Calculated properties

WC predicts that GaBNP in Pmn21 (remark: doubtful: it includes the strain energy of another functional's geometry) has an enthalpy of formation of -0.48 eV atom⁻¹. PBE+D3(BJ) predicts that Al<sub>2</sub>InGa<sub>9</sub>Se<sub>12</sub> in P31m has an enthalpy of formation of -0.57 eV atom⁻¹. LDA gives Ni2GeSi in P21 (remark: doubtful: it includes the strain energy of another functional's geometry) an enthalpy of formation of -0.32 eV atom⁻¹. r²SCAN+rVV10 gives Al<sub>5</sub>N<sub>3</sub>As<sub>2</sub> in I-4m2 (remark: doubtful: it includes the strain energy of another functional's geometry) an enthalpy of formation of -0.94 eV atom⁻¹. optB88-vdW gives a two-dimensional crystal of platinum disulfide (PtS<sub>2</sub>) in P-3m1 (1-layer) an enthalpy of formation of -0.47 eV atom⁻¹. LDA gives TaNbW<sub>2</sub>S<sub>5</sub>O<sub>3</sub> in Cm (remark: doubtful: it includes the strain energy of another functional's geometry) an enthalpy of formation of -1.39 eV atom⁻¹. As measured, TiS (P63/mmc) has a formation enthalpy of -271.96 kJ/mol (NiAs type, 298 K). PBEsol gives NiAs-type titanium monosulfide an enthalpy of formation of -1.59 eV atom⁻¹. PET-OMAD-S (machine-learned potential) predicts that CuTe<sub>2</sub>I in P2<sub>1</sub>/c has an enthalpy of formation of -0.14 eV atom⁻¹. Experiment gives CuTlSe2 (I-42d) a formation enthalpy of -97.2 kJ/mol (298 K, EMF). PBEsol predicts that chalcopyrite CuTlSe<sub>2</sub> has an enthalpy of formation of -0.21 eV atom⁻¹. PET-MAD-S 1.6 (machine-learned potential) gives Au<sub>4</sub>Pb<sub>2</sub>As<sub>3</sub>Sb in Cm an enthalpy of formation of 0.05 eV atom⁻¹. PET-OMAD-S (machine-learned potential) predicts that a sheet of Ge8Te5Se3 has an enthalpy of formation of -0.06 eV atom⁻¹. PBEsol gives ReW<sub>2</sub>O<sub>9</sub> in P-3m1 (remark: doubtful: it includes the strain energy of another functional's geometry) an enthalpy of formation of -2.02 eV atom⁻¹. PBE gives Cd<sub>2</sub>MgZnTe<sub>4</sub> in I-4 an enthalpy of formation of -0.56 eV atom⁻¹. revPBE predicts that CoCuO<sub>4</sub> in Cmmm (remark: doubtful: it includes the strain energy of another functional's geometry) has an enthalpy of formation of -0.33 eV atom⁻¹. PBEsol gives Zr<sub>2</sub>TiN<sub>3</sub> in Immm an enthalpy of formation of -1.92 eV atom⁻¹. PBE+D3(BJ) gives a two-dimensional crystal of HfPtSSe<sub>3</sub> in Cm (1-layer) an enthalpy of formation of -0.74 eV atom⁻¹. SevenNet-l3i5 (machine-learned potential) gives AlGa2InN6Sc2 in No. 5 an enthalpy of formation of -0.77 eV atom⁻¹. Experimentally, GeTe (R3m) has a formation enthalpy of -0.169 eV/atom (298 K). MACE-MPA-0 (machine-learned potential) predicts that GeTe in Pnma has an enthalpy of formation of -0.11 eV atom⁻¹. LDA gives Sc<sub>2</sub>AlN<sub>3</sub> in Cmcm an enthalpy of formation of -1.98 eV atom⁻¹. PBEsol predicts that MgZnCd<sub>4</sub>O<sub>6</sub> in Cm has an enthalpy of formation of -1.38 eV atom⁻¹. PBEsol predicts that TaNbC<sub>2</sub> in P-6m2 has an enthalpy of formation of -0.23 eV atom⁻¹. PBEsol gives Si<sub>8</sub>CGe<sub>7</sub> in Amm2 an enthalpy of formation of 0.12 eV atom⁻¹. rev-vdW-DF2 predicts that a two-dimensional crystal of Ga<sub>6</sub>Te<sub>3</sub>Se<sub>2</sub>S (remark: doubtful: it includes the strain energy of another functional's geometry) has an enthalpy of formation of -0.38 eV atom⁻¹. rev-vdW-DF2 gives WMoS2Se2 in P-6m2 an enthalpy of formation of -0.78 eV atom⁻¹.